Formula & Functional & Remark & Electron barrier height [eV] & Hole barrier height [eV] \\
\hline
cubic ZrRh$_3$(110) deposited on orthorhombic AlGaN$_2$(100) [wurtzite (11-20)] & r2SCAN+rVV10 with HSE06 band edges & this method failed a lab check: a barrier's change between two metals on one substrate & 2.11 & 2.28 \\
tetragonal YSi$_2$(001) deposited on cubic NaCl(100) & r2SCAN+rVV10 with HSE06 band edges & this method failed a lab check: a barrier's change between two metals on one substrate & 3.00 & 3.68 \\
Pnma HfSi(210) on Pmc21 AlGaN2(100) [wurtzite (11-20)] & r2SCAN+rVV10 with HSE06 band edges & this method failed a lab check: a barrier's change between two metals on one substrate & 1.67 & 2.71 \\
ErSi/Ge(100) & r2SCAN with HSE06 band edges & this method failed a lab check: a barrier's change between two nitrides or other such compounds on Si or Ge; 4f levels left out & 0.401 & 0.251 \\